Computed values

We ran harmonic transition-state theory on RPBE//rev-vdW-DF2 on SiFCH3* → SiCH3* + F* on W(110) and found that its log10 k_fwd (s⁻¹) at 200 °C is 12.1, its log10 k_fwd (s⁻¹) at 300 °C is 12.2, its log10 k_fwd (s⁻¹) at 400 °C is 12.2 and its log10(k_rev/s⁻¹) at 300 °C, per site at unit coverages is 7.4.

When an O atom (of a hydroxyl; neighbours Ga at 1.95 Å (which has 4 O), Ga at 1.95 Å (5 O); H at 0.976 Å; 0.98 Å from the defect) at interstitial H (charge -1; as a hydroxyl; nearest metals Ga at 2.4 Å, Ga at 2.5 Å, Zn at 2.8 Å, Ga at 2.9 Å and Ga at 3.1 Å) in amorphous-phase InGaZnO4 is calculated with LAK ΔSCF on r2SCAN geometries (remark: a learned potential made the glass; metals trap two of the electrons, and in HSE06 such forms are almost never as stable as charge +1; without the cell's charged background, about 0.2 eV higher per unit of positive charge), the O 1s core-level binding energy shift relative to the O average in the defect-free film is 2.33 eV.

We ran r2SCAN+rVV10//rev-vdW-DF2 on the reaction HCOOH* → HCO* + OH* on Rh(111) precovered with 9.9 CO per nm² (1.01 nm² cell) (remark: the same calculation in rev-vdW-DF2 missed its lab check on clean surfaces' barriers; the barrier may be too high, as the path starts above the reactants' lowest state; the slab's lower magnetic state isn't used) and found that its intrinsic activation energy of the surface step, from the adsorbed reactant is 1.41 eV, its reverse activation energy relative to the separately adsorbed products is 0.83 eV and its E_TS − E(gas-phase reactant) is 0.24 eV.

When a C interstitial defect (C_i) in β-silicon nitride (net spin moment: 1 μB for charge -3, 0 μB for charge -4, metastable defect configuration for charge -3) is calculated with DD-r2SCAN (remark: one charge is never the lowest (negative U); the same atoms are lower as another defect; an unsure charge correction), the charge-state transition level (3-/4-) referenced to the VBM is 4.66 eV and the charge-state transition level (3-/4-) under the CBM is 2.29 eV.

We ran HSE on H on Se's site in free-standing monolayer GaSe (remark: such sites, shapes and spins missed their lab check) and found that its N_↑ − N_↓ (q = +1) is 0.0 μ_B, its separation between the H atom and its closest neighbour, Ga, for q = +1 is 1.86 Å, its net atomic charge of H from Bader analysis, charge state +1 is -0.46 e, its N_↑ − N_↓ (q = 0) is 1 μ_B, its separation between the H atom and its closest neighbour, Ga, for q = 0 is 1.61 Å and its net atomic charge of H from Bader analysis, charge state 0 is -0.42 e.

We ran rev-vdW-DF2 on the SiCl-covered Si-terminated HfSi(210) surface (cell axes b < c < a) (in-plane cell area 1.07 nm²) and found that its electron work function at a surface coverage of 6.5 nm⁻² is 5.15 eV, its layer-averaged Bader charge of the adsorbates at a surface density of 6.5 nm⁻² is -0.33 e, its electron work function at a surface coverage of 9.4 nm⁻² is 5.63 eV, its layer-averaged Bader charge of the adsorbates at a surface density of 9.4 nm⁻² is -0.24 e, its electron work function at a surface coverage of 11.2 nm⁻² is 5.48 eV and its layer-averaged Bader charge of the adsorbates at a surface density of 11.2 nm⁻² is -0.19 e.

When an isolated pair of neutral Ne and Tl atoms (lowest electronic state found, relative to the separate atoms) is calculated with scalar-relativistic MP2 (remark: not checked against measurements), the interaction energy at a separation of 0.25 Å is 7797.7 eV, the interaction energy at a separation of 0.3 Å is 5011.8 eV, the interaction energy at a separation of 0.35 Å is 3383.9 eV, the interaction energy at a separation of 0.4 Å is 2376.2 eV, the interaction energy at a separation of 0.45 Å is 1711.6 eV and the interaction energy at a separation of 0.5 Å is 1252.9 eV.

When YCu2Si2 (I4/mmm) is calculated with RPBE (remark: not checked against measurements), the combined area of the spin-up and spin-down Fermi surfaces is 18.5 Å⁻², the Fermi velocity averaged over the Fermi surface is 7.81 ×10⁵ m/s and the g(E_F), electronic density of states per atom at the Fermi level is 0.254 states/(eV atom).